Relaxed structures from a DFT study of a Si dangling bond (backed by two Si and one O) near the interface of SiO2 on Si(001)

They can include metastable forms and reference structures, such as a clean host or a free molecule. Learned potentials proposed many of the starting structures, and made any amorphous part.

A reaction's end (H7O86Si166, charge +1), relaxed in r2SCAN:
259
Lattice="12.1738 0 0 0 12.1738 0 -0.3008 0.1299 29.8115" pbc="T T T"
O 0.978 8.33 -0.002
O 5.984 6.07 0.102
Si 9.366 11.252 0.106
O 3.818 1.39 0.21
Si 2.472 8.952 0.407
Si 2.267 0.927 0.537
O 10.424 10.09 0.471
Si 4.497 5.553 0.642
Si 11.738 7.68 0.626
Si 7.122 10.567 0.625
Si 5.296 1.922 0.697
Si 11.915 3.91 0.727
Si 7.471 6.617 0.672
Si 9.568 3.285 0.887
O 9.887 0.305 1.008
Si 2.329 10.985 1.679
Si 3.527 7.34 1.824
Si 6.121 0.079 1.921
Si 1.122 2.436 1.946
Si 7.211 8.591 1.929
Si 10.915 9.434 1.916
Si 8.423 4.965 2.033
Si 12.11 5.87 1.977
Si 4.83 3.736 2.072
Si 9.669 1.396 2.213
Si 4.18 11.561 3.142
Si 5.334 8.01 3.238
Si 0.521 10.419 3.158
Si 2.926 3.141 3.313
Si 1.772 6.64 3.256
Si 9.048 9.093 3.325
Si 7.812 0.689 3.429
Si 11.588 1.784 3.445
Si 6.652 4.284 3.409
Si 10.257 5.555 3.382
Si 1.129 8.55 4.537
Si 3.552 1.22 4.558
Si 5.999 6.179 4.639
Si 4.757 9.804 4.625
Si 10.884 3.679 4.69
Si 2.37 4.918 4.72
Si 8.448 10.961 4.663
Si -0.043 12.11 4.718
Si 7.212 2.481 4.786
Si 9.658 7.343 4.755
Si 1.785 0.609 6.012
Si 5.338 1.833 6.016
Si 0.527 4.306 6.044
Si 4.207 5.529 6.035
Si 11.527 7.971 6.014
Si 2.934 9.156 5.966
Si 6.6 10.368 6.005
Si 10.266 11.556 6.04
Si 9.072 3.073 6.075
Si 7.806 6.736 6.055
Si 9.674 1.226 7.392
Si 1.148 2.453 7.363
Si 4.782 3.676 7.375
Si 8.435 4.903 7.409
Si -0.069 6.136 7.387
Si 3.569 7.354 7.372
Si 7.207 8.559 7.404
Si 10.881 9.755 7.413
Si 2.362 10.965 7.375
Si 5.99 12.193 7.373
Si 7.827 0.635 8.727
Si 11.498 1.854 8.736
Si 2.962 3.076 8.733
Si 10.275 5.523 8.746
Si 1.756 6.726 8.743
Si 4.176 11.571 8.741
Si 6.605 4.27 8.751
Si 5.39 7.939 8.761
Si 9.044 9.144 8.766
Si 0.534 10.393 8.75
Si -0.073 0.05 10.11
Si 3.568 1.243 10.085
Si 7.236 2.454 10.106
Si 10.898 3.688 10.098
Si 2.375 4.896 10.104
Si 5.989 6.092 10.121
Si 9.64 7.308 10.132
Si 1.126 8.55 10.088
Si 4.786 9.765 10.114
Si 8.434 10.994 10.096
Si 5.398 1.839 11.442
Si 2.95 9.136 11.441
Si 10.26 11.621 11.449
Si 1.749 0.659 11.472
Si 9.062 3.1 11.459
Si 0.567 4.273 11.461
Si 4.174 5.491 11.508
Si 7.814 6.679 11.498
Si 11.483 7.931 11.456
Si 6.61 10.391 11.462
Si 9.676 1.289 12.811
Si 4.814 3.635 12.839
Si -0.037 6.096 12.796
Si 3.538 7.341 12.844
Si 7.191 8.544 12.787
Si 10.833 9.771 12.774
Si 2.335 10.965 12.765
Si 6.003 12.221 12.832
Si 1.186 2.478 12.882
Si 8.438 4.863 12.905
Si 8.993 9.189 14.124
Si 0.509 10.33 14.096
Si 4.144 11.539 14.135
Si 7.839 0.735 14.169
Si 11.487 1.908 14.197
Si 10.344 5.517 14.164
Si 1.741 6.678 14.227
Si 5.377 7.967 14.163
Si 3.05 3.019 14.271
Si 6.577 4.225 14.276
Si 9.716 7.39 15.439
Si -0.133 12.165 15.433
Si 5.974 6.158 15.498
Si 1.064 8.524 15.532
Si 8.377 11.051 15.452
Si 3.632 1.124 15.624
Si 10.891 3.717 15.607
Si 2.503 4.885 15.598
Si 4.788 9.771 15.553
Si 7.156 2.391 15.74
Si 7.939 6.587 16.664
Si 1.821 12.226 16.692
Si 2.845 9.306 16.801
Si 6.45 10.91 16.796
Si 10.28 11.395 16.76
Si 8.879 3.551 16.891
Si 0.669 4.242 16.868
Si 11.28 8.425 16.868
Si 5.565 1.042 17.009
Si 4.302 5.564 17.026
O 8.277 5.057 17.146
O 10.78 9.922 17.279
O 2.304 10.787 17.306
H 4.79 4.336 17.727
O 0.479 5.589 17.748
H 10.054 0.09 17.946
O 7.848 7.621 17.924
O 1.01 3.033 17.957
O 3.07 8.415 18.17
O 6.884 10.153 18.2
O 1.351 0.555 18.375
O 9.234 3.096 18.427
O 11.449 7.777 18.354
Si 4.144 7.289 18.671
Si 7.031 8.666 18.837
Si 11.728 6.284 18.871
O 10.335 5.486 18.976
O 5.536 8.066 18.98
H 1.461 11.956 18.963
Si 1.611 2.092 19.088
Si 4.645 1.351 19.204
O 3.204 2.186 19.237
Si 9.654 4.158 19.59
O 4.318 12.027 19.792
O 3.705 6.712 20.148
O 5.622 2.145 20.213
O 0.379 6.283 20.235
O 7.843 8.804 20.223
O 8.388 4.621 20.445
O 0.782 1.994 20.453
O 10.786 3.444 20.468
H 2.142 11.057 20.577
O 6.058 5.712 20.804
O 10.591 0.892 21.122
O 8.002 1.476 21.076
H 2.409 7.896 21.103
O 8.73 11.149 21.106
Si 3.488 11.409 21.068
Si 11.514 2.227 21.199
Si 4.7 6.357 21.407
Si 6.56 2.037 21.534
Si 7.264 4.929 21.541
Si 8.122 9.709 21.539
Si 9.111 0.442 21.644
Si 0.516 6.946 21.698
O 1.697 8.047 21.735
O 4.188 10.1 21.681
O 6.73 3.522 22.146
O 11.305 7.673 22.072
O 3.352 0.377 22.198
O 5.068 7.713 22.192
O 3.991 5.255 22.344
O 6.707 9.858 22.294
O 9.182 9.058 22.547
O 5.865 1.071 22.642
Si 5.236 9.268 22.592
O 11.769 2.676 22.722
O 0.77 5.691 22.682
O 7.776 5.859 22.762
Si 4.343 1.149 23.224
O 3.907 2.696 23.169
O 9.965 4.59 23.206
Si 10.381 8.255 23.249
O 9.035 0.526 23.256
Si 3.869 4.24 23.604
Si 10.985 3.526 23.868
Si 8.946 5.665 23.87
O 9.728 7.051 24.122
Si 1.068 5.307 24.215
O 11.289 9.162 24.242
O 4.985 9.44 24.187
O 2.442 4.486 24.304
O 11.302 0.251 24.457
Si 9.844 0.931 24.59
O 4.244 0.453 24.683
O 10.074 2.523 24.739
O 5.037 4.517 24.694
O -0.106 4.322 24.761
O 1.697 12.001 24.964
O 1.14 6.664 25.065
O 4.809 7.06 25.119
O 8.368 5.114 25.262
Si 5.437 8.513 25.448
O 7.064 8.499 25.594
Si 0.221 12.172 25.61
Si 3.085 12.282 25.768
O 9.055 0.435 25.883
Si 4.939 5.635 25.867
Si 11.178 9.393 25.854
O 9.583 9.438 26.102
O -0.249 10.77 26.31
Si 1.116 7.388 26.509
O 2.26 8.533 26.511
O 0.315 1.337 26.558
Si 8.067 9.268 26.621
O 2.911 1.408 26.727
Si 7.74 5.081 26.746
O 11.862 8.152 26.655
O 3.314 11.013 26.734
O 3.659 5.284 26.765
O 6.273 5.759 26.758
O 7.443 10.753 26.814
O 4.821 8.98 26.873
O 7.447 3.559 27.182
Si 8.27 12.095 27.179
Si 3.329 9.486 27.261
Si 1.558 1.943 27.456
O 1.749 3.563 27.609
O 1.378 6.224 27.624
O 7.265 1.041 27.745
Si 2.473 5.02 27.823
O 8.734 5.879 27.75
O 8.163 8.47 28.02
Si 7.282 2.518 28.399
O 9.321 11.731 28.352
Si 8.742 7.153 28.788
O 1.273 1.219 28.879
O 3.033 9.388 28.85
H -0.157 4.277 29.13
O 5.892 2.613 29.241
H 6.033 10.481 29.194
O 8.563 2.796 29.339
O 3.169 5.149 29.28
O 10.274 7.425 29.314

A reaction's end (H7O86Si166, charge +1), relaxed in r2SCAN:
259
Lattice="12.1738 0 0 0 12.1738 0 -0.3008 0.1299 29.8115" pbc="T T T"
O 5.984 6.069 0.098
Si 9.368 11.248 0.108
O 3.818 1.387 0.209
Si 2.471 8.952 0.403
Si 2.268 0.922 0.533
O 10.426 10.087 0.474
Si 4.496 5.552 0.636
Si 11.74 7.676 0.628
Si 7.123 10.565 0.625
Si 5.295 1.919 0.699
Si 11.916 3.908 0.726
Si 7.471 6.618 0.67
Si 9.569 3.282 0.888
O 9.888 0.304 1.009
Si 2.33 10.982 1.679
Si 3.528 7.34 1.82
Si 6.121 0.077 1.922
Si 1.122 2.432 1.943
Si 7.212 8.589 1.93
Si 10.916 9.43 1.919
Si 8.422 4.964 2.031
Si 12.111 5.866 1.979
Si 4.829 3.735 2.069
Si 9.669 1.393 2.214
Si 4.181 11.558 3.144
Si 5.334 8.008 3.238
Si 0.522 10.416 3.161
Si 2.925 3.138 3.311
Si 1.774 6.639 3.255
Si 9.049 9.091 3.327
Si 7.812 0.687 3.431
Si 11.589 1.781 3.445
Si 6.651 4.282 3.407
Si 10.256 5.553 3.382
Si 1.131 8.547 4.538
Si 3.551 1.218 4.559
Si 5.999 6.177 4.639
Si 4.758 9.802 4.626
Si 10.882 3.677 4.69
Si 2.37 4.915 4.719
Si 8.449 10.959 4.667
Si -0.043 12.108 4.72
Si 7.211 2.479 4.786
Si 9.659 7.341 4.756
Si 1.785 0.606 6.015
Si 5.337 1.832 6.018
Si 0.526 4.304 6.044
Si 4.207 5.526 6.035
Si 11.528 7.969 6.015
Si 2.935 9.153 5.969
Si 6.601 10.366 6.008
Si 10.267 11.554 6.045
Si 9.07 3.07 6.076
Si 7.807 6.734 6.056
Si 9.674 1.226 7.395
Si 1.146 2.452 7.365
Si 4.779 3.674 7.378
Si 8.433 4.901 7.41
Si -0.069 6.133 7.388
Si 3.57 7.35 7.375
Si 7.209 8.557 7.406
Si 10.884 9.752 7.416
Si 2.361 10.962 7.378
Si 5.989 12.192 7.376
Si 7.826 0.634 8.731
Si 11.498 1.853 8.742
Si 2.959 3.076 8.737
Si 10.273 5.52 8.745
Si 1.756 6.723 8.745
Si 4.175 11.568 8.745
Si 6.603 4.269 8.754
Si 5.391 7.935 8.763
Si 9.047 9.141 8.769
Si 0.535 10.388 8.757
Si -0.072 0.048 10.115
Si 3.562 1.242 10.087
Si 7.235 2.455 10.109
Si 10.901 3.691 10.102
Si 2.374 4.896 10.11
Si 5.988 6.089 10.129
Si 9.64 7.301 10.134
Si 1.127 8.543 10.095
Si 4.785 9.759 10.114
Si 8.436 10.992 10.099
Si 5.393 1.839 11.44
Si 2.952 9.13 11.447
Si 1.749 0.655 11.48
Si 9.065 3.1 11.46
Si 0.569 4.275 11.472
Si 4.17 5.495 11.519
Si 7.815 6.678 11.505
Si 11.48 7.922 11.459
Si 6.611 10.386 11.459
Si 10.261 11.617 11.454
Si 9.683 1.294 12.814
Si 4.804 3.631 12.841
Si -0.027 6.099 12.815
Si 7.185 8.542 12.792
Si 10.832 9.761 12.772
Si 2.334 10.956 12.77
Si 5.988 12.213 12.819
Si 1.192 2.48 12.888
Si 8.45 4.862 12.913
Si 3.536 7.342 12.865
Si 7.83 0.729 14.141
Si 8.988 9.187 14.123
Si 0.501 10.321 14.091
Si 4.141 11.542 14.136
Si 11.501 1.891 14.206
Si 10.352 5.521 14.189
Si 5.379 7.969 14.182
Si 3.054 3.005 14.287
Si 6.575 4.233 14.268
Si 1.736 6.698 14.263
Si 8.36 11.057 15.434
Si -0.091 12.151 15.424
Si 5.981 6.151 15.514
Si 9.717 7.401 15.46
Si 3.589 1.094 15.629
Si 10.96 3.715 15.63
Si 2.52 4.886 15.602
Si 1.049 8.552 15.571
Si 4.769 9.774 15.564
Si 7.111 2.365 15.714
Si 8.864 3.571 16.738
Si 7.947 6.578 16.682
Si 10.275 11.439 16.706
Si 1.777 0.106 16.822
Si 2.825 9.358 16.839
Si 6.443 10.908 16.787
Si 0.712 4.331 16.945
Si 11.248 8.48 16.9
Si 5.532 1.029 17.009
Si 4.305 5.567 17.04
O 8.322 5.04 17.192
O 10.721 9.973 17.286
O 2.322 10.828 17.351
O 0.437 5.801 17.596
H 4.789 4.344 17.751
H 10.015 0.183 17.867
O 7.846 7.582 17.962
O 1.258 0.786 18.212
O 1.037 3.374 18.231
O 3.057 8.423 18.181
O 6.911 10.14 18.178
O 11.349 7.853 18.412
O 9.164 3.109 18.461
H 9.152 2.177 18.732
Si 4.135 7.303 18.67
Si 11.748 6.362 18.833
Si 7.029 8.663 18.839
O 10.407 5.444 18.934
O 5.529 8.08 18.98
Si 1.595 2.105 19.064
Si 4.616 1.352 19.208
O 3.204 2.197 19.255
Si 9.693 4.242 19.68
O 4.349 12.028 19.809
O 3.7 6.72 20.147
O 5.649 2.152 20.176
O 0.403 6.302 20.192
O 7.832 8.807 20.23
O 8.401 4.715 20.448
O 0.793 1.989 20.47
O 10.733 3.365 20.471
H 2.142 11.028 20.575
O 6.05 5.724 20.811
O 8.028 1.483 21.028
O 10.593 0.862 21.125
H 2.399 7.969 21.091
O 8.706 11.149 21.133
Si 3.471 11.399 21.052
Si 11.549 2.178 21.21
Si 4.682 6.365 21.409
Si 6.569 2.032 21.5
Si 7.249 4.956 21.559
Si 8.116 9.697 21.552
Si 9.111 0.437 21.658
Si 0.534 6.939 21.675
O 1.699 8.05 21.748
O 4.206 10.105 21.683
O 6.77 3.516 22.114
O 11.305 7.633 22.054
O 3.362 0.371 22.194
O 5.054 7.71 22.207
O 3.985 5.249 22.337
O 6.717 9.829 22.333
O 9.2 9.042 22.53
O 5.885 1.072 22.615
O 0.789 5.673 22.646
Si 5.227 9.268 22.604
O 11.755 2.667 22.726
O 7.763 5.866 22.786
Si 4.356 1.14 23.204
O 3.933 2.692 23.158
O 9.95 4.582 23.189
Si 10.396 8.239 23.234
O 9.018 0.569 23.261
Si 3.872 4.232 23.595
Si 10.979 3.529 23.866
Si 8.948 5.662 23.878
O 9.741 7.043 24.117
Si 1.077 5.305 24.188
O 11.304 9.149 24.219
O 4.973 9.439 24.199
O 2.442 4.47 24.294
O 11.294 0.256 24.45
Si 9.842 0.945 24.6
O 4.259 0.453 24.671
O -0.111 4.342 24.74
O 5.043 4.52 24.679
O 10.079 2.536 24.758
O 1.702 12.006 24.943
O 1.155 6.668 25.03
O 4.808 7.058 25.127
O 8.386 5.104 25.271
Si 5.437 8.511 25.454
O 7.065 8.495 25.59
Si 0.226 12.17 25.593
Si 3.092 12.28 25.748
Si 11.187 9.384 25.831
O 9.055 0.441 25.888
Si 4.945 5.628 25.862
O 9.591 9.431 26.077
O -0.24 10.762 26.284
O 0.32 1.329 26.55
Si 1.126 7.381 26.482
O 2.27 8.525 26.499
O 11.871 8.142 26.631
Si 8.078 9.262 26.609
O 2.916 1.401 26.714
O 6.282 5.751 26.75
O 3.313 11.007 26.712
Si 7.746 5.071 26.752
O 3.67 5.261 26.759
O 7.455 10.747 26.807
O 4.826 8.979 26.882
O 7.449 3.548 27.181
Si 8.273 12.09 27.183
Si 3.329 9.485 27.254
Si 1.564 1.932 27.448
O 1.753 3.552 27.606
O 1.383 6.211 27.592
O 7.265 1.031 27.752
Si 2.477 5.009 27.812
O 8.736 5.868 27.759
O 8.18 8.464 28.007
Si 7.283 2.51 28.403
O 9.326 11.726 28.353
Si 8.746 7.15 28.788
O 3.024 9.394 28.841
O 1.28 1.207 28.871
H -0.157 4.276 29.129
O 5.893 2.609 29.241
H 6.035 10.478 29.194
O 8.564 2.791 29.341
O 3.166 5.154 29.272
O 10.277 7.421 29.315
O 0.677 8.456 29.808

A reaction's end (H7O86Si166, charge +1), relaxed in r2SCAN:
259
Lattice="12.1738 0 0 0 12.1738 0 -0.3008 0.1299 29.8115" pbc="T T T"
O 0.969 8.327 -0.001
O 5.973 6.07 0.1
Si 9.36 11.249 0.109
O 3.81 1.389 0.211
Si 2.463 8.95 0.402
Si 2.259 0.925 0.535
O 10.417 10.085 0.473
Si 4.485 5.553 0.635
Si 11.73 7.676 0.626
Si 7.115 10.566 0.624
Si 5.288 1.924 0.694
Si 11.908 3.909 0.726
Si 7.462 6.617 0.666
Si 9.56 3.282 0.887
O 9.883 0.299 1.017
Si 2.322 10.983 1.677
Si 3.519 7.34 1.821
Si 6.114 0.08 1.918
Si 1.115 2.435 1.945
Si 7.204 8.589 1.927
Si 10.908 9.43 1.917
Si 8.414 4.965 2.03
Si 12.103 5.868 1.978
Si 4.821 3.737 2.068
Si 9.662 1.395 2.215
Si 4.173 11.562 3.141
Si 5.326 8.01 3.235
Si 0.514 10.419 3.158
Si 2.917 3.142 3.311
Si 1.765 6.641 3.254
Si 9.039 9.094 3.325
Si 7.803 0.69 3.429
Si 11.581 1.785 3.446
Si 6.644 4.285 3.405
Si 10.247 5.556 3.38
Si 1.123 8.551 4.536
Si 3.544 1.222 4.556
Si 5.992 6.18 4.636
Si 4.751 9.806 4.622
Si 10.875 3.681 4.689
Si 2.363 4.919 4.718
Si 8.44 10.962 4.663
Si 12.124 12.111 4.717
Si 7.204 2.483 4.783
Si 9.65 7.345 4.754
Si 1.778 0.611 6.012
Si 5.33 1.837 6.015
Si 0.518 4.309 6.042
Si 4.2 5.531 6.033
Si 11.52 7.973 6.013
Si 2.928 9.159 5.965
Si 6.593 10.37 6.005
Si 10.259 11.558 6.04
Si 9.063 3.074 6.073
Si 7.798 6.738 6.054
Si 9.666 1.23 7.392
Si 1.14 2.457 7.361
Si 4.774 3.679 7.376
Si 8.426 4.905 7.407
Si 12.098 6.138 7.386
Si 3.565 7.357 7.371
Si 7.201 8.561 7.404
Si 10.876 9.757 7.412
Si 2.355 10.967 7.374
Si 5.982 12.196 7.372
Si 7.818 0.64 8.726
Si 11.491 1.859 8.736
Si 2.953 3.082 8.732
Si 10.267 5.524 8.742
Si 1.752 6.729 8.74
Si 4.168 11.575 8.742
Si 6.598 4.276 8.752
Si 5.384 7.941 8.762
Si 9.039 9.146 8.766
Si 0.528 10.395 8.75
Si -0.077 0.055 10.109
Si 3.556 1.249 10.083
Si 7.224 2.459 10.105
Si 10.893 3.695 10.098
Si 2.372 4.904 10.104
Si 5.982 6.096 10.129
Si 9.632 7.306 10.13
Si 1.121 8.552 10.086
Si 4.78 9.768 10.112
Si 8.428 10.998 10.093
Si 5.38 1.854 11.44
Si 11.478 7.921 11.45
Si 2.945 9.134 11.441
Si 10.254 11.629 11.445
Si 1.74 0.666 11.476
Si 9.053 3.106 11.454
Si 0.565 4.284 11.46
Si 4.168 5.495 11.517
Si 7.813 6.678 11.506
Si 6.604 10.401 11.458
Si 5.979 0.056 12.818
Si 9.672 1.299 12.807
Si -0.034 6.101 12.807
Si 7.171 8.55 12.786
Si 10.833 9.769 12.754
Si 2.342 10.969 12.761
Si 1.188 2.495 12.881
Si 4.799 3.639 12.854
Si 8.435 4.859 12.914
Si 3.535 7.347 12.852
Si 7.809 0.779 14.143
Si 9.003 9.171 14.109
Si 0.51 10.296 14.077
Si 4.139 11.554 14.143
Si 11.481 1.941 14.187
Si 10.35 5.498 14.171
Si 1.744 6.682 14.244
Si 5.37 7.973 14.18
Si 3.041 3.017 14.295
Si 6.571 4.229 14.285
Si 9.708 7.37 15.434
Si 8.244 11.054 15.395
Si -0.016 12.209 15.369
Si 5.968 6.16 15.509
Si 3.593 1.107 15.637
Si 10.919 3.723 15.648
Si 2.502 4.891 15.62
Si 1.068 8.526 15.56
Si 4.759 9.778 15.563
Si 7.144 2.398 15.761
Si 10.324 11.238 16.324
Si 7.931 6.589 16.673
Si 1.803 0.106 16.846
Si 2.826 9.346 16.844
Si 6.385 10.929 16.835
Si 8.887 3.56 16.901
Si 0.677 4.335 16.945
Si 11.271 8.388 16.868
Si 5.529 1.066 17.025
Si 4.301 5.568 17.04
O 8.284 5.064 17.159
O 10.734 9.931 17.155
O 2.304 10.812 17.35
O 0.387 5.796 17.608
H 4.793 4.338 17.733
O 7.852 7.64 17.918
H 9.828 0.446 18.235
O 1.237 0.776 18.213
O 1.024 3.361 18.212
O 3.062 8.416 18.181
O 6.889 10.166 18.204
O 9.249 3.096 18.433
O 11.334 7.853 18.405
H 10.198 12.093 18.625
Si 4.139 7.295 18.68
Si 7.029 8.674 18.842
Si 11.705 6.35 18.866
O 10.367 5.472 18.999
O 5.535 8.077 18.968
Si 1.57 2.105 19.068
Si 4.597 1.353 19.23
O 3.183 2.193 19.241
Si 9.669 4.149 19.612
O 4.317 12.021 19.804
O 5.611 2.145 20.21
O 0.423 6.34 20.187
O 3.71 6.718 20.154
O 7.838 8.813 20.225
O 8.386 4.631 20.432
O 0.78 1.979 20.471
O 10.765 3.421 20.509
H 2.127 11.009 20.591
O 6.059 5.716 20.801
O 10.583 0.879 21.148
O 7.993 1.47 21.072
H 2.415 7.962 21.128
O 8.723 11.149 21.125
Si 3.456 11.39 21.062
Si 11.532 2.203 21.213
Si 4.702 6.355 21.412
Si 6.549 2.033 21.528
Si 7.263 4.927 21.535
Si 8.122 9.706 21.552
Si 9.1 0.446 21.664
Si 0.537 6.944 21.684
O 4.204 10.098 21.679
O 1.715 8.042 21.783
O 6.731 3.519 22.137
O 11.313 7.652 22.057
O 3.346 0.36 22.202
O 5.071 7.707 22.203
O 3.995 5.246 22.341
O 6.717 9.839 22.322
O 9.195 9.041 22.534
O 5.861 1.07 22.642
O 0.773 5.67 22.649
Si 5.233 9.266 22.599
O 11.771 2.654 22.743
O 7.777 5.853 22.759
Si 4.334 1.137 23.216
O 3.901 2.687 23.169
O 9.958 4.572 23.203
Si 10.393 8.238 23.236
O 9.01 0.543 23.274
Si 3.868 4.229 23.598
Si 10.986 3.517 23.871
Si 8.948 5.654 23.864
O 9.739 7.037 24.112
Si 1.067 5.305 24.19
O 11.293 9.149 24.23
O 4.975 9.434 24.195
O 2.442 4.488 24.298
O 11.283 0.24 24.462
Si 9.834 0.937 24.602
O 4.24 0.449 24.683
O 5.036 4.508 24.689
O 10.079 2.525 24.762
O -0.108 4.332 24.752
O 1.137 6.67 25.033
O 1.689 11.997 24.959
O 4.803 7.051 25.125
O 8.369 5.112 25.26
Si 5.43 8.505 25.451
O 7.057 8.492 25.595
Si 0.212 12.163 25.605
Si 11.175 9.383 25.841
Si 3.078 12.276 25.761
O 9.045 0.442 25.895
Si 4.937 5.623 25.864
O 9.58 9.431 26.089
O -0.251 10.758 26.304
Si 1.112 7.379 26.484
O 2.256 8.524 26.504
O 0.305 1.326 26.559
O 11.857 8.139 26.643
Si 8.066 9.262 26.614
O 2.903 1.398 26.727
Si 7.739 5.071 26.742
O 3.305 11.006 26.727
O 3.662 5.264 26.767
O 6.271 5.746 26.757
O 7.442 10.746 26.816
O 4.815 8.973 26.878
O 7.449 3.548 27.178
Si 8.261 12.091 27.184
Si 3.32 9.48 27.254
Si 1.55 1.933 27.452
O 1.741 3.553 27.612
O 1.371 6.211 27.596
O 7.252 1.03 27.759
Si 2.466 5.01 27.813
O 8.729 5.868 27.753
O 8.166 8.466 28.015
Si 7.275 2.513 28.398
O 9.315 11.73 28.357
Si 8.737 7.147 28.783
O 3.021 9.384 28.845
O 1.264 1.213 28.879
H -0.164 4.278 29.129
O 5.884 2.617 29.24
H 6.026 10.479 29.194
O 8.553 2.79 29.343
O 3.152 5.154 29.276
O 10.266 7.418 29.317
